When InSc₂GaO₆ [R3, no. 146] is calculated with MACE-MPA-0 (machine-learned potential), the shear modulus (Hill average) is 72.60 GPa, the Young's modulus (Hill average) is 190.2 GPa, the elastic constant C11 is 281.7 GPa, the elastic constant C12 is 138.5 GPa, the elastic constant C13 is 104.0 GPa and the elastic constant C33 is 249.8 GPa. We ran GGA-PBE on SiGe [R-3m] and found that its volume is 22.1 Å³/atom.